Computed values

HSE06 with spin–orbit coupling run on tetragonal CdKSb (#129), electrons as charge carriers finished: Seebeck coefficient at 600 K (doping 1e+18 per cm³) = -95 μV/K, Seebeck coefficient at 600 K (doping 1e+19 per cm³) = -163 μV/K, Seebeck coefficient at 600 K (doping 1e+20 per cm³) = -86 μV/K
HSE06 with spin–orbit coupling run on monoclinic Cu₂Ba₂S₃ (#12), electrons as charge carriers finished: Seebeck coefficient at 600 K (doping 1e+18 per cm³) = -543 μV/K, Seebeck coefficient at 600 K (doping 1e+19 per cm³) = -347 μV/K, Seebeck coefficient at 600 K (doping 1e+20 per cm³) = -165 μV/K, Seebeck coefficient at 600 K (doping 1e+21 per cm³) = -50 μV/K